First-principles data

Calculations on interstitial Pt in PbZrO3 (space group Pbam) with DD-RSH-CAM (remark: this charge state isn't settled) yield a shortest Pt–O bond length, q = +5 of 2.02 Å, a shortest Pt–O bond length, q = +4 of 2.02 Å, a shortest Pt–O bond length, q = +3 of 2.01 Å, a shortest Pt–O bond length, q = +2 of 2.02 Å, a shortest Pt–O bond length, q = 0 of 2.03 Å and a shortest Pt–O bond length, q = -2 of 2.24 Å.